First-principles data

formula, system, functional, remark, result
polar orthorhombic (Pca21) ZrO2 with Si on 3.12% of the cation sites and Sn on 3.12% of the cation sites, "stress-free, one quasi-random Zr30SiSnO64 cell, uniform polarization reversal with oxygen crossing the cation planes, through Pbcm", r²SCAN+rVV10, -, V‡ per cation site 33.08 Å³; theoretical band gap (at the transition state) 4.18 eV
Ca-doped antipolar orthorhombic Pbca ZrO2 with 6.25% Ca on the cation sites and 3.12% charge-compensating O vacancies on the O sites, "Zr30Ca2O62 SQS supercell, one configuration, matched to the polar phase's (111) plane at +2% biaxial strain, own lowest-energy orientation", r²SCAN+rVV10, -, volume/cation 34.78 Å³; average biaxial film stress σf (compressive negative) 5.8 GPa
wurtzite Al0.75Sc0.25N with O on 6.25% of the anion sites and compensating vacancies on 2.08% of the cation sites, "(0001) film at -3% biaxial strain, one quasi-random Al35Sc12N45O3 cell, lowest unconstrained path found for polarization reversal in 48 formula units", r²SCAN+rVV10, -, V‡ per cation site 22.07 Å³; saddle-point c/a ratio 1.670; theoretical band gap (at the transition state) 3.61 eV
"(Mg, Hf)-codoped w-GaN with Mg on 8.33% and Hf on 8.33% of cation sites", "(0001) film, in-plane biaxial strain 0%, a single quasi-random Ga40Mg4Hf4N48 configuration, best (lowest) unconstrained path found for reversing P in 48 f.u.", r²SCAN+rVV10, -, V‡ per cation site 23.85 Å³; saddle-point c/a ratio 1.636; theoretical band gap (at the transition state) 2.10 eV
"ZrO2 in the tetragonal P42/nmc structure with Gd replacing 12.5% of the cations, charge-balanced by vacancies on 3.12% of the O sites", "Zr28Gd4O62 SQS supercell, one configuration, matched to the polar phase's (001) plane at +2% biaxial strain, own lowest-energy orientation", r²SCAN+rVV10, "the tetragonal cell is distorted, and is tetragonal only on average", volume/cation 35.86 Å³; average biaxial film stress σf (compressive negative) 4.9 GPa
"Zn,W-codoped polar orthorhombic ZrO2 (Pca2₁) with 3.12% Zn and 3.12% W on the cation sites", "stress-free boundary conditions, one quasirandom Zr30ZnWO64 simulation cell, whole-cell polarization switching that swaps polar and spacer layers", r²SCAN+rVV10, the band's highest image may be no saddle; another path to the same state is lower, V‡ per cation site 36.72 Å³; theoretical band gap (at the transition state) 3.28 eV
"vacancy-compensated Tm-doped Pca2₁ Hf0.5Zr0.5O2, Tm on 12.5% of cation sites and vacancies on 3.12% of O sites", "stress-free boundary conditions, one quasirandom Hf14Zr14Tm4O62 simulation cell, whole-cell polarization switching that swaps polar and spacer layers", r²SCAN+rVV10, 4f levels left out, V‡ per cation site 34.14 Å³; theoretical band gap (at the transition state) 4.14 eV
polar orthorhombic (Pca21) ZrO2 with Ga on 12.5% of the cation sites and compensating vacancies on 3.12% of the O sites, "(111) film at +2% biaxial strain, one quasi-random Zr28Ga4O62 cell, uniform polarization reversal with oxygen crossing the cation planes, through Pbcm", r²SCAN+rVV10, the polar phase is strongly distorted; includes an atom's hop to another site, V‡ per cation site 33.74 Å³; theoretical band gap (at the transition state) 4.09 eV
"vacancy-compensated La-doped Pca2₁ ZrO2, La on 6.25% of cation sites and vacancies on 1.56% of O sites", "(111) thin film, in-plane biaxial strain +1%, one Zr30La2O63 quasirandom supercell, homogeneous ferroelectric switching along the Pbcm path in which O²⁻ penetrates the cation planes", r²SCAN+rVV10, -, V‡ per cation site 34.40 Å³; theoretical band gap (at the transition state) 3.86 eV
"HfO2 in the tetragonal P42/nmc structure with Lu replacing 6.25% of the cations, charge-balanced by vacancies on 1.56% of the O sites", "Hf30Lu2O63 SQS supercell, one configuration, matched to the polar phase's (001) plane at -2% biaxial strain, own lowest-energy orientation", r²SCAN+rVV10, -, volume/cation 32.28 Å³; average biaxial film stress σf (compressive negative) -7.8 GPa
"O-deficient, Y-doped monoclinic HfO2 (P21/c), 12.5% of cation sites holding Y and 3.12% of O sites empty for charge neutrality", "Hf28Y4O62 SQS supercell, one configuration, matched to the polar phase's (001) plane at -2% biaxial strain, own lowest-energy orientation", r²SCAN+rVV10, -, volume/cation 33.93 Å³; average biaxial film stress σf (compressive negative) -9.6 GPa
"(Mg, Zr)-codoped w-GaN with Mg on 16.7% and Zr on 16.7% of cation sites", "(0001) film, in-plane biaxial strain 0%, a single quasi-random Ga32Mg8Zr8N48 configuration, best (lowest) unconstrained path found for reversing P in 48 f.u.", r²SCAN+rVV10, -, V‡ per cation site 24.70 Å³; saddle-point c/a ratio 1.607; theoretical band gap (at the transition state) 1.91 eV